Calculated properties

crystal & space group & functional & remark & enthalpy of formation [eV per atom] \\
\hline
W3GeSi5 & Cm & PBEsol & - & -0.36 \\
CaBi2Pb & P4/mmm & PBEsol & - & -0.43 \\
BaAl2HfO6 & Imm2 & PBEsol & doubtful: it includes the strain energy of another functional's geometry & -3.08 \\
LaFe4Sb12 & Im-3 & MACE-MPA-0 (machine-learned potential) & - & -0.23 \\
BaCoO2 & P3121 & PBE+U & - & -2.15 \\
B5N3P2 & R3m & PBEsol & - & -0.52 \\
Rb2SrPbBr6 & P21/c & r2SCAN & doubtful: it includes the strain energy of another functional's geometry & -1.97 \\
Y2AlGaO6 & R3 & SCAN & doubtful: it includes the strain energy of another functional's geometry & -3.18 \\
IrPtCu & P3m1 & PET-OMat-S (machine-learned potential) & - & 0.03 \\
SrCa2Mn2O6 & I4/mmm & PBE+U & - & -2.65 \\
V2SeO4F2 & Imma & PBE+U & - & -2.30 \\
In2NiSn & Fm-3m & PBE & - & 0.29 \\